Computed values

Calculations on monoclinic Cu<sub>4</sub>NiPt<sub>4</sub>IrTe<sub>11</sub>I<sub>4</sub> in C2/m, No. 12 with r2SCAN+rVV10 yield a maximum local moment m<sub>max</sub> of 0.32 Bohr magnetons, a saturation magnetic polarisation J<sub>s</sub> of 0.00 T, a spin polarization ratio at the Fermi energy (absolute value) of 0.00 % and a min(E<sub>non</sub>-FM) − E<sub>FM</sub> of -5 meV per magnetic atom.
With r2SCAN+rVV10, we obtain for tetragonal ordered Mg<sub>0.5</sub>Cd<sub>0.5</sub>Te(001) in P-4m2, No. 115 an ionization energy (IE) calculated with a semilocal XC functional of 5.75 eV and an EA (semi-local DFT) of 4.15 eV.
With r²SCAN, we obtain for Mn6Co5Ga in Cmmm a volumetric mass density of 7.82 g cm⁻³, an energy relative to the most stable decomposition products of 26 meV atom⁻¹, an atomisation energy per atom of 4.01 eV atom⁻¹ and a N(E<sub>F</sub>) of 0.39 per eV per atom.
Calculations on monoclinic LiSr<sub>2</sub>AlSb<sub>2</sub>Se in P2/m, No. 10 with r²SCAN yield a modulus of rigidity (G) of 28 GPa and a modulus of elasticity of 69 GPa.
Calculations on hexagonal Er<sub>6</sub>Pd<sub>2</sub>Si(11-20) in P-62m, No. 189 with r2SCAN+rVV10 yield a γ<sub>surf</sub> of 1.25 J/m2.
Calculations on monoclinic CaZr<sub>4</sub>O<sub>4</sub> in P2/m, No. 10 with r²SCAN yield a modulus of rigidity (G) of 72 GPa and a modulus of elasticity of 180 GPa.
With HSE, we obtain for CH3NH3TlGe2Cl6 in P1 a calculated E<sub>gap</sub> of 3.04 eV.
With r²SCAN, we obtain for monoclinic ScSeS in P2<sub>1</sub>/c, No. 14 a formation energy per atom of -1.55 eV atom⁻¹.